Relaxed structures from a DFT study of these cases:
- N on O's site with added H near the interface of amorphous Al2O3 on amorphous InGa3Zn2O8
- N on O's site near the interface of amorphous Al2O3 on amorphous InGa3Zn2O8

They can include metastable forms and reference structures, such as a clean host or a free molecule. Learned potentials proposed many of the starting structures, and made any amorphous part.

A periodic cell (Al52Ga30HIn10NO157Zn20, charge +3, net moment 1 μB), relaxed in r2SCAN:
271
Lattice="11 0 0 0 11 0 0 0 25.3497" pbc="T T T"
Ga 8.296 3.89 0.231
O 7.785 9.384 0.223
O 0.257 9.907 0.271
In 2.492 3.903 0.421
Zn 7.318 0.301 0.636
O 5.547 7.173 0.645
Zn 3.575 0.701 0.717
Ga 9.535 9.132 0.89
Ga 5.509 5.236 1.011
Ga 3.442 7.333 1.003
O 8.895 5.474 1.092
O 5.767 3.226 1.211
O 3.649 5.46 1.161
In 10.944 6.207 1.222
O 1.506 7.729 1.189
O 9.021 2.837 1.571
O 0.366 1.004 1.737
O 2.969 2.31 1.709
Zn 10.962 2.886 1.668
O 3.285 10.139 1.8
Zn 1.444 9.685 1.865
O 8.959 10.553 2.13
O 6.245 0.425 2.286
O 0.731 4.504 2.341
O 9.827 7.815 2.275
Ga 6.031 2.192 2.669
Zn 8.236 6.447 2.67
O 5.974 5.555 2.849
O 3.93 7.791 2.807
Ga 10.27 0.409 3.099
O 7.228 8.013 3.113
Zn 8.764 3.772 3.183
Ga 2.822 2.053 3.492
Ga 5.603 7.329 3.475
Ga 3.876 9.905 3.501
In 7.305 10.029 3.47
O 0.372 9.864 3.563
O 4.627 2.67 3.91
O 7.309 2.654 3.912
O 0.886 6.75 3.9
Ga 10.655 8.114 3.896
Zn 4.758 4.716 4.048
Ga 1.193 4.844 4.092
O 10.028 1.881 4.239
O 8.764 5.33 4.224
O 2.969 0.416 4.263
Zn 2.73 7.153 4.303
O 5.447 9.629 4.423
O 1.715 2.978 4.605
O 3.039 5.25 4.774
O 8.635 10.756 4.949
O 2.97 8.908 5.029
Zn 1.572 10.299 5.035
Ga 8.301 1.613 5.101
O 5.179 7.095 5.322
Ga 5.399 2.535 5.613
O 10.049 8.162 5.594
Zn 10.858 2.826 5.808
O 5.863 4.319 5.807
O 6.577 1.179 5.908
O 0.461 4.753 5.851
Ga 4.597 8.766 5.992
In 7.895 4.999 6.087
O 8.778 2.916 6.433
Zn 10.821 6.522 6.512
In 2.397 4.066 6.57
In 9.173 9.66 6.71
O 3.975 2.421 6.848
Zn 4.853 5.866 6.82
O 1.065 10.597 6.813
O 4.5 10.42 6.969
Zn 2.449 0.905 7.181
O 7.149 9.284 7.213
Ga 6.281 10.891 7.177
O 1.395 7.365 7.294
O 1.19 2.472 7.4
O 9.213 5.898 7.358
O 4.402 8.002 7.846
Ga 1.046 9.064 7.826
O 6.492 5.914 7.889
O 3.375 5.234 8.026
O 9.21 0.32 8.052
In 8.336 2.195 8.383
O 10.286 8.949 8.448
O 6.334 1.222 8.549
Ga 4.652 2.029 8.585
Zn 2.714 7.057 8.686
Ga 4.04 9.805 8.735
In 6.398 7.912 8.75
O 3.432 0.732 8.959
Zn 9.313 5.105 9.048
Ga 0.712 2.593 9.194
O 2.297 9.348 9.168
O 10.014 3.234 9.336
Ga 6.166 4.864 9.379
O 4.875 3.485 9.606
O 7.681 3.907 9.552
O 5.632 9.701 9.687
Ga 9.876 10.991 9.801
O 1.76 3.954 9.928
Ga 9.713 7.985 9.919
O 0.479 0.922 10.011
Ga 3.49 4.666 10.036
O 7.955 7.482 9.99
O 4.978 6.06 10.196
O 10.229 6.264 10.342
Zn 6.609 0.218 10.391
Zn 2.269 0.043 10.479
O 8.413 1.079 10.461
O 2.145 6.859 10.625
O 9.989 9.524 10.968
In 8.864 2.951 11.349
In 0.801 5.288 11.265
N 2.416 1.559 11.716
O 3.094 9.798 11.721
Zn 8.083 6.566 11.762
O 5.73 1.062 11.903
H 4.751 1.351 11.889
Ga 2.261 8.198 11.934
O 3.54 4.815 11.971
O 10.769 3.422 12.098
Ga 4.666 6.309 12.081
O 8.206 4.703 12.215
Ga 0.686 1.756 12.471
O 3.468 1.893 12.456
O 6.28 7.009 12.459
O 10.402 0.523 12.936
Ga 10.046 9.462 12.891
O 3.66 7.536 13.042
O 8.632 8.107 12.98
O 0.695 8.371 13.027
Zn 4.372 9.793 13.119
O 0.592 5.612 13.296
Ga 6.318 1.876 13.451
O 8.153 2.151 13.524
Zn 3.851 3.633 13.457
O 5.958 3.666 13.623
Ga 6.919 8.213 13.706
Al 7.787 4.156 13.834
O 6.214 9.965 13.825
O 1.148 2.655 13.988
Al 0.07 4.07 13.983
Al 0.69 7.072 14.272
Ga 9.43 0.861 14.641
O 9.444 4.101 14.697
O 9.624 9.964 14.662
O 7.45 5.632 14.821
O 3.408 9.351 14.799
O 5.437 1.351 15.047
O 4.182 5.725 15.04
Al 3.767 7.544 14.993
O 5.798 7.604 15.165
O 2.083 6.836 15.264
O 3.252 3.386 15.379
O 10.345 7.192 15.373
Al 6.272 10.814 15.411
Al 5.828 5.741 15.636
Al 1.431 2.488 15.734
Al 8.806 6.38 15.749
Al 2.253 10.259 15.675
O 0.849 4.293 15.752
Al 2.569 5.114 15.75
O 7.886 0.387 15.875
O 2.27 0.953 15.925
O 10.457 1.895 15.913
Al 9.968 8.88 16.029
Al 4.742 2.693 16.1
O 8.282 8.1 16.149
O 0.719 9.513 16.125
Al 9.677 3.489 16.438
O 5.793 4.077 16.464
O 5.673 9.722 16.628
Al 6.627 8.143 16.771
O 8.041 2.821 17.032
O 8.937 5.128 17.015
O 3.952 7.681 17.043
O 6.612 6.307 17.256
Al 7.253 4.381 17.429
O 2.865 10.171 17.433
Al 7.938 1.137 17.493
O 2.588 5.224 17.529
O 4.351 1.903 17.607
O 1.569 2.546 17.697
Al 4.321 9.27 17.652
Al 2.702 1.067 17.873
Al 1.075 9.547 17.88
Al 2.811 6.861 18.12
O 10.365 3.448 18.184
O 10.214 9.072 18.154
Al 1.213 4.306 18.303
O 6.553 0.52 18.39
O 9.41 0.774 18.422
O 1.432 7.921 18.358
Al 10.956 1.774 18.487
O 6.845 8.476 18.525
O 0.96 0.195 18.551
O 0.152 5.714 18.566
Al 9.496 5.025 18.955
Al 7.263 6.758 18.987
Al 10.752 7.386 19.025
O 7.519 4.723 19.146
O 9.008 6.823 19.128
Al 5.18 1.498 19.195
O 4.621 9.32 19.417
Al 9.514 10.263 19.361
O 3.406 0.886 19.596
Al 6.445 9.947 19.583
O 3.519 6.729 19.725
O 1.926 4.226 20.027
O 0.52 1.891 20.205
O 6.017 2.787 20.179
O 5.996 6.378 20.168
O 8.06 10.199 20.277
Al 1.051 0.162 20.471
O 5.615 0.342 20.62
Al 6.174 4.6 20.557
Al 4.901 7.745 20.574
O 2.151 9.741 20.562
O 9.852 4.681 20.676
O 0.182 7.461 20.739
Al 3.833 10.482 20.707
Al 2.993 5.445 20.806
O 10.529 10.299 20.762
Al 1.358 3.015 21.214
O 6.269 8.786 21.23
O 4.407 4.528 21.367
Al 1.749 8.152 21.525
Al 6.628 1.653 21.556
Al 0.109 5.783 21.579
O 3.661 8.252 21.814
O 8.306 2.333 21.945
O 1.883 6.258 21.907
Al 7.65 9.625 21.914
O 7.225 4.837 22.045
Al 8.891 4.178 22.09
O 2.727 2.421 22.223
O 1.044 0.42 22.268
O 0.518 3.995 22.383
O 3.92 10.925 22.52
Al 10.665 10.199 22.594
Al 4.173 3.338 22.654
O 9.129 9.06 22.725
O 7.042 0.116 22.771
O 9.832 5.944 22.839
O 5.649 2.394 22.865
O 0.869 8.844 23.029
Al 2.504 0.83 23.062
O 5.047 6.419 23.272
Al 6.598 5.759 23.426
Al 4.227 7.912 23.442
Al 9.297 7.452 23.536
Al 5.398 10.827 23.53
Al 8.721 1.71 23.567
O 10.03 0.538 23.903
O 9.314 3.57 23.9
O 7.601 7.13 23.973
O 5.458 9.121 24.025
Al 0.08 3.985 24.054
O 4.06 3.451 24.419
O 2.936 8.027 24.627
O 2.151 0.548 24.725
Al 5.725 2.604 24.772
O 6.652 4.596 24.814
Al 1.105 8.4 24.774
O 7.539 1.963 24.881
O 5.208 0.824 24.984
O 0.931 5.188 24.995
O 10.305 7.721 24.972
Al 6.607 8.193 25.027
O 0.595 2.621 25.063
Al 0.44 0.763 25.238

A periodic cell (Al52Ga30HIn10NO157Zn20, charge +4), relaxed in r2SCAN:
271
Lattice="11 0 0 0 11 0 0 0 25.3497" pbc="T T T"
Ga 8.287 3.877 0.224
O 7.776 9.38 0.23
O 0.258 9.901 0.28
In 2.487 3.893 0.415
Zn 7.273 0.287 0.619
O 5.543 7.159 0.638
Zn 3.575 0.71 0.722
Ga 9.53 9.135 0.89
Ga 5.509 5.226 1
Ga 3.439 7.312 1
O 8.878 5.466 1.091
O 5.77 3.222 1.207
O 3.648 5.443 1.168
In 10.929 6.202 1.213
O 1.504 7.72 1.195
O 9.016 2.835 1.573
O 0.369 1.012 1.731
O 2.961 2.313 1.722
Zn 10.958 2.892 1.663
Zn 1.455 9.662 1.865
O 3.268 10.204 1.876
O 8.96 10.542 2.144
O 6.242 0.427 2.296
O 9.819 7.811 2.276
O 0.705 4.514 2.353
Ga 6.042 2.196 2.666
Zn 8.223 6.464 2.654
O 5.977 5.549 2.84
O 3.928 7.796 2.795
Ga 10.28 0.409 3.082
O 7.211 8.021 3.12
Zn 8.748 3.809 3.156
Ga 2.818 2.057 3.503
Ga 5.592 7.318 3.455
In 7.305 10.033 3.474
O 0.37 9.86 3.558
Ga 3.876 9.971 3.561
O 4.63 2.678 3.903
O 7.314 2.671 3.914
O 0.883 6.761 3.928
Ga 10.643 8.114 3.894
Zn 4.737 4.721 4.018
Ga 1.181 4.861 4.097
O 10.048 1.855 4.248
O 8.775 5.353 4.212
Zn 2.732 7.17 4.278
O 2.959 0.462 4.373
O 5.451 9.679 4.466
O 1.716 2.999 4.61
O 3.041 5.266 4.78
O 2.969 8.921 5.03
Zn 1.532 10.279 5.038
O 8.607 10.755 4.98
Ga 8.321 1.623 5.086
O 5.176 7.108 5.312
Ga 5.427 2.569 5.59
O 10.076 8.186 5.607
Zn 10.878 2.823 5.797
O 5.873 4.349 5.791
O 6.597 1.22 5.918
O 0.465 4.759 5.867
Ga 4.594 8.766 5.989
In 7.912 5.016 6.069
O 8.796 2.929 6.424
Zn 10.839 6.536 6.507
In 2.407 4.074 6.556
In 9.183 9.669 6.724
O 4.01 2.437 6.842
Zn 4.863 5.868 6.8
O 1.123 10.604 6.839
O 4.499 10.44 6.973
Zn 2.55 0.906 7.068
Ga 6.288 10.902 7.131
O 9.218 5.926 7.347
O 1.416 7.364 7.316
O 7.162 9.309 7.259
O 1.233 2.459 7.395
O 4.413 8.02 7.843
Ga 1.071 9.066 7.829
O 6.504 5.924 7.872
O 3.377 5.223 8.047
O 9.275 0.336 8.065
In 8.353 2.189 8.358
O 10.311 8.957 8.452
O 6.35 1.198 8.551
Ga 4.68 2.031 8.57
Zn 2.74 7.061 8.694
Ga 4.066 9.819 8.73
In 6.404 7.912 8.761
O 3.45 0.749 8.97
Zn 9.343 5.102 9.015
Ga 0.727 2.589 9.164
O 2.325 9.347 9.193
O 10.035 3.234 9.313
Ga 6.194 4.87 9.353
O 7.702 3.904 9.54
O 4.913 3.478 9.617
O 5.604 9.671 9.762
Ga 9.885 10.986 9.821
Ga 9.735 7.975 9.907
O 1.812 3.873 10.015
Ga 3.52 4.658 10.01
O 7.976 7.474 9.985
O 0.482 0.958 10.096
O 4.996 6.095 10.133
O 10.269 6.254 10.309
Zn 2.229 0.016 10.391
Zn 6.636 0.192 10.371
O 8.419 1.073 10.463
O 2.161 6.896 10.65
O 10.011 9.509 10.97
In 8.851 2.966 11.32
In 0.824 5.291 11.259
H 4.883 1.516 11.697
N 2.456 1.583 11.714
Zn 8.082 6.576 11.761
O 5.739 1.084 11.894
Ga 2.2 8.258 11.946
O 2.898 9.957 11.864
O 3.602 4.862 11.953
Ga 4.655 6.422 11.975
O 10.765 3.395 12.08
O 8.236 4.717 12.211
O 3.368 2.1 12.327
O 6.278 7.032 12.439
Ga 0.607 1.714 12.452
O 10.363 0.473 12.932
Ga 10.026 9.45 12.907
O 3.678 7.633 12.99
O 8.618 8.113 12.984
O 0.657 8.344 13.044
Zn 4.338 9.777 13.129
O 0.588 5.582 13.288
Ga 6.328 1.873 13.473
O 8.158 2.133 13.52
O 6.019 3.674 13.608
Zn 4.071 4.042 13.623
Ga 6.908 8.223 13.703
Al 7.824 4.167 13.831
O 6.187 9.974 13.814
O 1.114 2.583 13.973
Al 0.073 4.033 13.971
Al 0.672 7.039 14.276
Ga 9.406 0.839 14.661
O 9.451 4.074 14.695
O 9.619 9.951 14.688
O 7.462 5.642 14.811
O 3.402 9.342 14.82
O 5.411 1.352 15.037
O 4.2 5.702 14.975
Al 3.771 7.552 14.998
O 2.1 6.806 15.224
O 5.787 7.601 15.162
O 3.258 3.394 15.367
O 10.347 7.174 15.396
Al 6.244 10.809 15.413
Al 5.847 5.75 15.64
Al 1.411 2.458 15.726
O 0.852 4.268 15.717
Al 2.246 10.249 15.694
Al 2.535 5.094 15.759
Al 8.8 6.379 15.77
O 7.857 0.38 15.872
O 2.283 0.945 15.926
O 10.444 1.874 15.92
Al 4.72 2.68 16.118
Al 9.972 8.87 16.055
O 0.72 9.499 16.138
O 8.279 8.096 16.155
Al 9.657 3.465 16.443
O 5.782 4.075 16.446
O 5.658 9.707 16.626
Al 6.63 8.145 16.779
O 8.02 2.8 17.031
O 8.921 5.105 17.01
O 3.939 7.655 17.029
O 6.608 6.303 17.25
Al 7.24 4.36 17.433
O 2.861 10.156 17.445
Al 7.919 1.117 17.501
O 2.575 5.211 17.526
O 4.34 1.896 17.622
O 1.558 2.537 17.691
Al 4.313 9.247 17.659
Al 2.691 1.056 17.89
Al 1.074 9.533 17.898
Al 2.806 6.843 18.131
O 10.351 3.43 18.182
O 10.21 9.057 18.156
Al 1.208 4.286 18.323
O 6.534 0.499 18.391
O 9.398 0.755 18.419
O 1.427 7.9 18.356
O 0.954 0.188 18.549
Al 10.941 1.758 18.489
O 6.839 8.465 18.529
O 0.144 5.693 18.563
Al 9.486 5.007 18.958
Al 7.256 6.745 18.992
Al 10.746 7.366 19.027
O 7.508 4.709 19.144
O 9.002 6.806 19.116
Al 5.169 1.48 19.21
O 4.613 9.297 19.421
Al 9.504 10.247 19.366
O 3.396 0.869 19.607
Al 6.434 9.931 19.594
O 3.516 6.711 19.73
O 1.926 4.211 20.033
O 0.513 1.883 20.203
O 6.014 2.77 20.182
O 5.99 6.363 20.167
O 8.051 10.187 20.281
Al 1.044 0.154 20.475
O 5.606 0.323 20.627
Al 6.166 4.584 20.562
Al 4.898 7.728 20.587
O 2.135 9.724 20.553
O 9.844 4.671 20.678
O 0.173 7.446 20.739
Al 3.82 10.456 20.717
Al 2.99 5.432 20.818
O 10.522 10.291 20.764
Al 1.351 3.001 21.22
O 6.265 8.77 21.233
O 4.403 4.513 21.371
Al 1.738 8.141 21.527
Al 6.627 1.636 21.561
Al 0.103 5.771 21.585
O 3.652 8.256 21.813
O 8.303 2.321 21.947
O 1.879 6.252 21.91
Al 7.645 9.612 21.92
O 7.22 4.826 22.044
Al 8.884 4.163 22.092
O 2.72 2.409 22.227
O 1.04 0.41 22.27
O 0.516 3.99 22.383
O 3.911 10.912 22.525
Al 10.659 10.19 22.598
Al 4.168 3.321 22.656
O 9.126 9.051 22.728
O 7.039 0.104 22.775
O 9.83 5.933 22.846
O 5.642 2.373 22.867
O 0.863 8.835 23.031
Al 2.498 0.819 23.066
O 5.042 6.422 23.253
Al 6.591 5.756 23.419
Al 4.221 7.913 23.442
Al 9.293 7.443 23.538
Al 5.392 10.821 23.53
Al 8.722 1.699 23.57
O 10.031 0.529 23.908
O 9.312 3.559 23.899
O 7.596 7.124 23.972
O 5.454 9.116 24.028
Al 0.076 3.984 24.053
O 4.058 3.439 24.421
O 2.934 8.025 24.633
O 2.154 0.54 24.732
Al 5.725 2.599 24.768
O 6.644 4.587 24.803
Al 1.1 8.394 24.776
O 7.536 1.959 24.881
O 5.213 0.812 24.993
O 0.927 5.185 24.997
O 10.299 7.718 24.976
Al 6.603 8.186 25.025
O 0.599 2.62 25.06
Al 0.441 0.759 25.239

A periodic cell (Al52Ga30HIn10NO157Zn20, charge +3, net moment 1 μB), relaxed in r2SCAN:
271
Lattice="11 0 0 0 11 0 0 0 25.3497" pbc="T T T"
Ga 8.297 3.91 0.222
O 7.807 9.381 0.206
O 0.258 9.909 0.28
In 2.484 3.903 0.422
O 5.548 7.169 0.607
Zn 7.392 0.301 0.654
Zn 3.57 0.703 0.715
Ga 9.542 9.127 0.896
Ga 5.51 5.232 0.968
Ga 3.453 7.337 0.976
O 3.653 5.463 1.146
O 8.902 5.491 1.071
O 5.767 3.214 1.196
In 10.955 6.215 1.227
O 1.518 7.735 1.175
O 8.997 2.848 1.564
O 0.353 1.01 1.739
O 2.953 2.31 1.706
Zn 10.933 2.887 1.664
O 3.268 10.169 1.825
Zn 1.441 9.674 1.881
O 8.946 10.561 2.132
O 6.232 0.382 2.246
O 0.732 4.494 2.315
O 9.824 7.82 2.285
Ga 6.021 2.146 2.632
Zn 8.239 6.457 2.657
O 5.989 5.543 2.798
O 3.952 7.82 2.763
Ga 10.27 0.401 3.104
O 7.211 8.031 3.078
Zn 8.71 3.763 3.185
Ga 5.604 7.303 3.421
Ga 2.787 2.026 3.485
Ga 3.866 9.931 3.523
In 7.283 10.034 3.491
O 0.358 9.857 3.571
O 0.886 6.755 3.84
O 4.614 2.609 3.873
O 7.303 2.575 3.879
Zn 4.739 4.648 3.924
Ga 10.644 8.102 3.921
Ga 1.192 4.856 4.06
O 10.024 1.866 4.245
O 8.738 5.327 4.206
Zn 2.743 7.147 4.22
O 2.905 0.406 4.289
O 5.427 9.728 4.482
O 1.706 2.977 4.604
O 3.044 5.243 4.626
O 2.954 8.884 5.007
O 8.629 10.73 4.974
Ga 8.306 1.594 5.109
Zn 1.534 10.254 5.075
O 5.205 7.158 5.259
Ga 5.403 2.51 5.568
O 10.108 8.161 5.641
O 5.889 4.287 5.673
Zn 10.823 2.863 5.799
O 0.466 4.773 5.82
O 6.595 1.187 5.947
Ga 4.559 8.78 6.001
In 7.885 5.017 6.087
O 8.765 2.922 6.422
In 2.406 4.038 6.5
Zn 4.885 5.832 6.601
Zn 10.853 6.507 6.603
O 3.979 2.367 6.808
In 9.179 9.66 6.75
O 1.127 10.499 6.884
O 4.45 10.46 7.012
Zn 2.422 0.892 7.198
Ga 6.25 10.874 7.17
O 7.151 9.301 7.297
O 1.14 2.467 7.392
O 9.208 5.889 7.362
O 1.422 7.249 7.495
O 3.53 5.166 7.758
O 6.457 5.887 7.797
O 4.341 8.055 7.829
Ga 1.104 8.969 7.931
O 9.268 0.381 8.07
In 8.251 2.226 8.372
O 10.3 8.944 8.438
Ga 4.631 2.021 8.537
O 6.297 1.2 8.565
Zn 2.88 6.731 8.744
In 6.293 7.856 8.794
Ga 3.994 9.786 8.758
O 3.365 0.804 9.034
Ga 0.577 2.678 9.138
Zn 9.04 5.194 9.097
O 9.881 3.293 9.334
Ga 5.875 4.876 9.266
O 2.263 9.429 9.302
O 7.467 3.94 9.505
O 4.723 3.422 9.687
Ga 9.864 0.044 9.827
O 5.549 9.689 9.77
O 1.688 3.98 9.896
Ga 9.677 8.018 9.893
O 7.935 7.488 9.954
O 0.458 1.063 10.149
O 5.063 6.345 10.051
O 10.173 6.293 10.305
Zn 6.59 0.193 10.384
Zn 2.193 0.099 10.48
O 8.383 1.087 10.466
O 2.187 6.923 10.686
Ga 3.251 3.551 10.793
O 9.989 9.549 10.943
In 0.775 5.407 11.189
In 8.853 2.957 11.338
Zn 8.018 6.589 11.723
N 2.657 1.976 11.78
Ga 4.591 6.449 11.842
O 5.83 1.162 11.904
Ga 2.214 8.309 11.929
O 2.877 10.018 11.897
H 4.861 1.334 11.968
O 10.799 3.392 12.047
O 3.705 4.784 12.073
O 8.289 4.734 12.201
Ga 0.724 1.725 12.353
O 6.232 6.952 12.477
O 3.5 1.73 12.77
O 10.52 0.453 12.909
O 8.575 8.156 12.937
Ga 10.04 9.466 12.87
O 3.667 7.618 12.972
O 0.65 8.345 13.019
O 0.59 5.582 13.248
Zn 4.289 9.918 13.168
Ga 6.428 1.861 13.513
O 8.262 2.035 13.492
Ga 6.856 8.233 13.646
O 6.151 3.665 13.675
Zn 4.221 4.015 13.734
Al 7.875 4.253 13.832
O 6.157 9.995 13.819
O 1.116 2.556 13.949
Al 0.092 4.013 13.905
Al 0.681 7.032 14.24
Ga 9.479 0.858 14.604
O 9.624 9.97 14.641
O 9.477 4.057 14.671
O 7.501 5.692 14.829
O 3.39 9.338 14.822
Al 3.779 7.547 14.944
O 4.227 5.708 15.002
O 5.476 1.373 15.074
O 2.108 6.801 15.198
O 5.805 7.625 15.166
O 3.29 3.392 15.398
O 10.358 7.2 15.367
Al 6.279 10.814 15.425
Al 1.432 2.459 15.699
O 0.873 4.263 15.68
Al 5.874 5.785 15.654
Al 2.248 10.261 15.695
Al 2.548 5.096 15.751
Al 8.819 6.427 15.801
O 7.896 0.36 15.882
O 2.304 0.953 15.945
O 10.479 1.873 15.922
Al 9.985 8.903 16.009
Al 4.757 2.684 16.147
O 0.711 9.531 16.145
O 8.315 8.137 16.19
Al 9.694 3.472 16.42
O 5.803 4.1 16.466
O 5.667 9.724 16.637
Al 6.651 8.175 16.779
O 8.052 2.806 17.013
O 8.954 5.114 16.999
O 3.955 7.655 17.03
O 6.649 6.331 17.249
Al 7.277 4.362 17.424
O 2.864 10.156 17.447
Al 7.947 1.122 17.488
O 2.577 5.22 17.519
O 4.355 1.903 17.641
O 1.576 2.55 17.693
Al 4.316 9.247 17.652
Al 2.701 1.065 17.889
Al 1.078 9.543 17.905
Al 2.819 6.849 18.123
O 10.37 3.444 18.173
O 10.235 9.071 18.192
Al 1.223 4.292 18.325
O 1.441 7.906 18.348
O 6.56 0.518 18.395
O 9.416 0.771 18.426
Al 10.96 1.77 18.478
O 6.856 8.481 18.534
O 0.97 0.202 18.551
O 0.162 5.704 18.569
Al 9.507 5.014 18.953
Al 7.275 6.761 18.986
Al 10.76 7.381 19.026
O 7.529 4.713 19.136
O 9.018 6.812 19.113
Al 5.184 1.484 19.215
O 4.625 9.306 19.416
Al 9.517 10.265 19.374
O 3.403 0.873 19.613
Al 6.448 9.946 19.589
O 3.529 6.716 19.725
O 1.938 4.221 20.037
O 0.524 1.898 20.199
O 6.028 2.777 20.182
O 6.005 6.369 20.155
O 8.062 10.201 20.285
Al 1.056 0.17 20.472
O 2.137 9.731 20.549
O 5.616 0.329 20.626
Al 6.181 4.59 20.552
Al 4.912 7.736 20.575
O 9.858 4.677 20.675
O 0.184 7.455 20.74
Al 3.826 10.455 20.715
Al 3.003 5.442 20.815
O 10.531 10.315 20.772
Al 1.362 3.009 21.221
O 6.278 8.775 21.23
O 4.417 4.521 21.363
Al 1.746 8.153 21.525
Al 6.637 1.644 21.561
Al 0.115 5.779 21.582
O 3.665 8.272 21.8
O 8.314 2.33 21.944
O 1.892 6.262 21.909
Al 7.654 9.621 21.92
O 7.233 4.836 22.035
Al 8.896 4.172 22.087
O 2.733 2.423 22.228
O 1.054 0.428 22.266
O 0.522 3.996 22.384
O 3.918 10.918 22.519
Al 10.669 10.207 22.598
Al 4.181 3.338 22.656
O 9.137 9.061 22.725
O 7.044 0.115 22.77
O 9.838 5.943 22.839
O 5.655 2.391 22.863
O 0.872 8.851 23.027
Al 2.51 0.832 23.066
O 5.054 6.432 23.225
Al 6.602 5.767 23.408
Al 4.238 7.924 23.427
Al 9.306 7.453 23.537
Al 5.399 10.832 23.53
Al 8.726 1.71 23.568
O 10.035 0.539 23.904
O 9.313 3.571 23.897
O 7.607 7.133 23.959
O 5.47 9.125 24.016
Al 0.08 3.992 24.055
O 4.065 3.464 24.418
O 2.944 8.036 24.609
O 2.145 0.547 24.725
Al 5.723 2.588 24.768
O 6.654 4.602 24.798
Al 1.109 8.407 24.772
O 7.54 1.95 24.877
O 5.181 0.831 24.969
O 0.935 5.196 24.989
O 10.315 7.722 24.972
Al 6.62 8.2 25.016
O 0.589 2.624 25.062
Al 0.44 0.766 25.243
